DFT results

1. polar Pca2₁ Hf₀.₅Zr₀.₅O₂ with cation-site La and anion-site H fractions of 3.12% and 1.56% respectively, no applied stress, one SQS realization with cell contents Zr₁₆Hf₁₅LaO₆₃H: LDA (remark: not checked against measurements) a-axis length 5.207 angstrom, b 5.015 angstrom, cell parameter c 5.033 angstrom
2. NaCl-type GaN with 16.7% Be and 16.7% Si substitution on the cation sublattice, no applied stress, one SQS realization with cell contents Ga₃₂Be₈Si₈N₄₈: r²SCAN (remark: not checked against measurements) a-axis length 4.158 angstrom
3. cubic zinc-blende AlN with 8.33% of the cations substituted by Zn and 8.33% by Ge, no applied stress, one SQS realization with cell contents Al₄₀Zn₄Ge₄N₄₈: LDA (remark: not checked against measurements) a-axis length 4.361 angstrom
4. calcium and niobium co-doped GaN, hexagonal BN-like polymorph with planarity enforced, 8.33% and 4.17% of cation sites respectively, no applied stress, one SQS realization with cell contents Ga₄₂Ca₄Nb₂N₄₈: LDA (remark: not checked against measurements) a-axis length 3.351 angstrom, cell parameter c 4.633 angstrom